compound, case, theory, remark, result
amorphous In-Zn oxide (In:Zn = 1:3), "O atom (bonded to 4 Zn; 2.64 Å from the defect) at an O vacancy (charge +2; the missing O was bonded to 1 In and 3 Zn; nearest metals Zn at 1.7 Å, In at 2.0 Å, Zn at 2.6 Å, Zn at 3.1 Å and Zn at 3.2 Å)", LAK on r²SCAN geometries, such values missed their lab check; a learned potential made the glass, ¹⁷O quadrupolar coupling constant C_Q 1.38 MHz
amorphous InGaZnO4 cooled from the melt at 3 K/ps, "O atom (bonded to 1 Ga and 3 Zn; 3.28 Å from the defect) at an O vacancy (charge +2; the missing O was bonded to 2 In, 1 Ga and 1 Zn; nearest metals In at 2.3 Å, Zn at 2.4 Å, In at 2.4 Å, Ga at 2.7 Å and Zn at 3.2 Å)", LAK on r²SCAN geometries, such values missed their lab check; a learned potential made the glass, ¹⁷O quadrupolar coupling constant C_Q 2.61 MHz
"amorphous multicomponent oxide with In, Ga and Zn cations in a mole ratio of 10:1:1", "O atom (neighbours In at 2.11 Å (which has 6 O), In at 2.12 Å (6 O), In at 2.14 Å (5 O), In at 2.32 Å (6 O); 3.54 Å from the defect) at an O vacancy (charge +2; the missing O was bonded to 3 In; nearest metals In at 1.9 Å, In at 2.2 Å, In at 2.6 Å, In at 3.5 Å and In at 3.7 Å)", r2SCAN, such values missed their lab check; a learned potential made the glass; the structure isn't a minimum in HSE06; includes a lasting rearrangement of the glass, ¹⁷O quadrupolar coupling constant C_Q 2.23 MHz; quadrupole asymmetry parameter η 0.63
amorphous In-Ga-Zn oxide (In:Ga:Zn = 2:2:1), "O atom (bonded to 1 In, 1 Ga and 1 Zn at 1.83 to 2.13 Å) (the lower in coupling of 2 such), defect-free, quenched sample 1", r2SCAN, such values missed their lab check; a learned potential made the glass, ¹⁷O quadrupolar coupling constant C_Q 5.32 MHz; quadrupole asymmetry parameter η 0.63
"amorphous multicomponent oxide with In, Ga and Zn cations in a mole ratio of 3:1:2", "O atom (bonded to 1 In, 1 Ga and 2 Zn; 3.65 Å from the defect) at interstitial H (charge -1; as a hydroxyl; nearest metals Zn at 2.4 Å, Zn at 2.4 Å, In at 2.6 Å, In at 2.7 Å and In at 2.9 Å)", r2SCAN, "such values missed their lab check; a learned potential made the glass; the structure isn't a minimum in HSE06; it may ionize in a larger cell; metals trap two of the electrons, and in HSE06 such forms are almost never as stable as charge +1; includes a lasting rearrangement of the glass", ¹⁷O quadrupolar coupling constant C_Q 3.21 MHz; quadrupole asymmetry parameter η 0.83
amorphous indium-gallium oxide (3:1 In:Ga), "O atom (bonded to 2 In and 1 Ga at 1.80 to 2.10 Å), pristine structure from quench run 2", LAK on r²SCAN geometries, such values missed their lab check; a learned potential made the glass, ¹⁷O quadrupolar coupling constant C_Q 4.59 MHz
"amorphous multicomponent oxide with In, Ga and Zn cations in a mole ratio of 1:3:2", "O atom (bonded to 1 In, 1 Ga and 2 Zn; 2.72 Å from the defect) at interstitial H (charge +1; as a hydroxyl; nearest metals Zn at 2.4 Å, In at 2.4 Å, Zn at 2.5 Å, Zn at 2.7 Å and Zn at 2.7 Å)", LAK on r²SCAN geometries, "such values missed their lab check; a learned potential made the glass; the sign means little, as η is near 1", ¹⁷O quadrupolar coupling constant C_Q -2.74 MHz
amorphous In-Zn oxide (In:Zn = 1:2), "O atom (bonded to 3 In and 1 Zn; 2.69 Å from the defect) at an O vacancy holding one H (charge -1; as H on metal; the missing O was bonded to 1 In and 2 Zn; nearest metals Zn at 1.8 Å, Zn at 2.0 Å, In at 2.2 Å, In at 3.2 Å and Zn at 3.3 Å)", LAK on r²SCAN geometries, "such values missed their lab check; a learned potential made the glass; it may ionize in a larger cell; metals trap two of the electrons, and in HSE06 such forms are almost never as stable as charge +1", ¹⁷O quadrupolar coupling constant C_Q 2.69 MHz